First-principles data

formula  symmetry  functional  result  lab value
Y3Mg2RhIr2Sn  Amm2  r2SCAN meta-GGA  mean Bader charge on yttrium atoms 1.66 e; mean Bader charge on magnesium atoms 1.44 e; mean Bader charge on rhodium atoms -2.55 e; mean Bader charge on iridium atoms -2.59 e; mean Bader charge on tin atoms -0.14 e  -
C8H7CuIN3  P-1  r2SCAN+rVV10  occupation n_3d per Cu atom 9.7; Cu 3d-band center vs. VBM (occupied states) -0.97 eV; occupation n_2p per C atom 2.5; C 2p-band center vs. VBM (occupied states) -6.33 eV; occupation n_2p per N atom 3.5; N 2p-band center vs. VBM (occupied states) -6.47 eV  -
SrZrPt2Zn2  P-3m1  r2SCAN meta-GGA  ε1 at 633 nm -0.72; optical dielectric constant (imaginary part, 633 nm) 12  -
LaMg5Sb4  P-3m1  r2SCAN+rVV10  E_form -0.67 eV/atom  -
V4Sn2CN  P-3m1  r2SCAN meta-GGA  modulus of rigidity 71.1 GPa; E 183 GPa; Poisson's ratio ν 0.29; ρ 7.11 g/cm³; hydrostatic bulk modulus 143 GPa; AU 0.07  -
AgAuSbTe3  P21/m  r2SCAN+rVV10  Drude plasma energy ħΩ_p 3.47 eV; rms Fermi velocity ⟨v_F²⟩^(1/2) 5.70 ×10⁵ m/s; product of electrical resistivity ρ and carrier mean free path λ 25.5 ×10⁻¹⁶ Ω m²; lowest plasma frequency ωp 2.91 eV; ωp,max 3.89 eV; ρλ product along the best axis 20.7 ×10⁻¹⁶ Ω m²  -
Sr2MnN2  C2/m  r2SCAN meta-GGA  logarithmic volume derivative of the magnetic moment 1.01; hydrostatic bulk modulus 65.2 GPa  -
ordered Sn0.2Ge0.8Se  C2/m  r2SCAN meta-GGA  second-order elastic constant C44 36.6 GPa; second-order elastic constant C55 47.5 GPa; second-order elastic constant C66 66.7 GPa; second-order elastic constant C15 -10.4 GPa; second-order elastic constant C25 -19.1 GPa; second-order elastic constant C35 25.2 GPa  -
BaSiTeO6  P-31c  r2SCAN meta-GGA  second-order elastic constant C11 262 GPa; second-order elastic constant C12 104 GPa; second-order elastic constant C13 55.7 GPa; second-order elastic constant C33 152 GPa; second-order elastic constant C44 40.8 GPa; second-order elastic constant C15 20.4 GPa  -
NaHoCl4  P2/c  r2SCAN+rVV10  occupation n_5d per Ho atom 1.6; occupation n_3p per Cl atom 5.5; Cl 3p-band center vs. VBM (occupied states) -1.29 eV  -
pectolite (NaCa2Si3O8(OH))  -  r2SCAN meta-GGA  electron density-of-states effective mass 0.48 m_e; effective density of states at the conduction band edge at room temperature 8.4e+18 cm⁻³; energy separation to the next conduction band 1.42 eV; effective mass of holes 29 m_e; density of states effective mass of holes 20 m_e; NV (300 K) 2.2e+21 cm⁻³  -
FeCo7  Immm  r2SCAN meta-GGA  ε1 at 633 nm -0.55; optical dielectric constant (imaginary part, 633 nm) 11  -
Pb8MnFe2F24  P21/c  r2SCAN+U  magnetic polarization J 0.11 T  -
BaCaP4O12  P21/c  r2SCAN shifted to the HSE06 gap  absorption threshold for vertical transitions at α = 1 μm⁻¹ 8.24 eV; calculated absorption onset relative to the band gap 0.67 eV; absorption threshold for vertical transitions at α = 10 μm⁻¹ 9.09 eV; direct optical absorption coefficient α at λ = 589 nm 0.00 per μm; ideal PCE at 0.5 μm absorber thickness (direct transitions only) 0.0 %  -
Cu3RhO6  R3  r2SCAN meta-GGA  volume per atom 9.7 Å³ per atom  -
Gd6RuSi2S14  P3  r2SCAN meta-GGA  E_form -1.81 eV/atom  -
ZrNb2  P63/mmc  r2SCAN meta-GGA  unscreened Drude plasma energy 3.59 eV; minimum unscreened plasma energy over polarizations 3.39 eV; energy of the lowest-lying plasmon 18.81 eV; localized surface plasmon resonance quality factor −ε1/ε2 at 633 nm 0.08; αs (opaque sample) 34 %; VLT (10 nm film) 13 %  -
Ag4InSn  F-43m  r2SCAN meta-GGA  modulus of rigidity 23.3 GPa; E 63.6 GPa; Poisson's ratio ν 0.37; ρ 9.11 g/cm³; hydrostatic bulk modulus 78.8 GPa; AU 0.87  -
Y4Sn2Sb  I-42d  r2SCAN meta-GGA  occupation n_4d per Y atom 2.0; barycentre of the filled part of the Y 4d band referenced to the Fermi energy -2.20 eV; occupation n_5s per Sn atom 1.4; barycentre of the filled part of the Sn 5s band referenced to the Fermi energy -7.54 eV; occupation n_5p per Sn atom 3.2; barycentre of the filled part of the Sn 5p band referenced to the Fermi energy -2.06 eV  -
Mg2PdPt  I4/mmm  r2SCAN meta-GGA  CIELAB lightness L* 84; CIELAB a* 0.00; b* value 8; metric chroma C*ab 8  -
B1 SrO  -  r2SCAN meta-GGA  electron band mass 0.52 m_e  electron mass = 0.77 m_e (polaron, Hall mobility)
NiCu3Zn4  P4/mmm  r2SCAN meta-GGA  second-order elastic constant C11 200 GPa; second-order elastic constant C12 85.7 GPa; second-order elastic constant C13 137 GPa; second-order elastic constant C33 149 GPa; second-order elastic constant C44 97.6 GPa; second-order elastic constant C66 49.0 GPa  -
La2Rh3In5  Cmc21  r2SCAN meta-GGA  Drude plasma energy ħΩ_p 2.81 eV; rms Fermi velocity ⟨v_F²⟩^(1/2) 3.40 ×10⁵ m/s; product of electrical resistivity ρ and carrier mean free path λ 22.9 ×10⁻¹⁶ Ω m²; lowest plasma frequency ωp 1.55 eV; ωp,max 4.07 eV; ρλ product along the best axis 11.6 ×10⁻¹⁶ Ω m²  -
BaYMg2  P4/mmm  r2SCAN meta-GGA  mean Bader charge on barium atoms 0.87 e; mean Bader charge on yttrium atoms 0.87 e; mean Bader charge on magnesium atoms -0.87 e  -